First-principles data

At the PBEsol+DMFT level, Mn3Fe5 in R32 shows a largest paramagnetic-state d-shell local moment at long times of 3.247 μ_B and a largest instantaneous d-electron local moment of 3.490 μ_B.
According to HSE06, orthorhombic Mn2FeSn3 in #65 (remark: doubtful) has a lowest optical phonon frequency at Γ (imaginary shown as negative) of 65.27 cm-1.